First-principles data

With r2SCAN+rVV10, we obtain for a surface Ir atom (bonded to 9 Ir, and to As of the adsorbate; 0.1 Å above the adsorbate-free surface's top heavy atom) beside intact adsorbed AsH3 on adsorbate-free Ir(111) (0.98 nm⁻² coverage) (remark: at best metastable, as a reacted form is lower) a shortest bond length Ir-Ir of 2.74 Å, a longest bond length Ir-Ir of 2.75 Å and a bond length Ir-As (to the adsorbate) of 2.37 Å.